Calculated properties

r2SCAN, of the electrons alone, at long wavelengths gives rhombohedral perovskite BiAlO3 a refractive index n of 2.330 and an optical anisotropy Δn of 0.062. the Bethe-Salpeter equation (on r2SCAN's bands) gives orthorhombic As1 K1 O2 (space group Pbcm, No. 57) a lowest singlet exciton binding energy from the Bethe–Salpeter equation of 1.601 eV, a splitting between the lowest singlet and the lowest bright exciton of 0.000 meV, an energy difference ΔE between the first non-dark singlet state and the lowest singlet state of 0.000 meV, a total oscillator strength of the lowest bright exciton of 2.36 per nm³, a lowest bright exciton oscillator strength for optimally polarised light of 7.1 per nm³ and a singlet–triplet energy gap ΔE_ST of 595.1 meV.